Computed values

DD-PBE0 on HSE06 geometries predicts that interstitial Cu in α-quartz SiO2 (charge +2, spin 1/2, about C1 symmetry, nucleus: O with 2 Si at 1.63 to 1.67 Å, 2.4 Å from the atom with the most spin) (remark: the sign means little, as η is near 1) has a ¹⁷O quadrupole coupling constant of -4.89 MHz.

r²SCAN on HSE06 geometries gives the Sn–vacancy complex (Sn(Hf)–V(O)) in monoclinic HfO2 (charge +1, spin 1/2, on the O site with 3 Hf at a mean 2.08 Å, about C1 symmetry, nucleus: O with 3 Hf at 2.06 to 2.09 Å, 3.54 Å from the atom with the most spin) (remark: this charge is never the stable one; the sign means little, as η is near 1) a ¹⁷O quadrupole coupling constant of 0.90 MHz.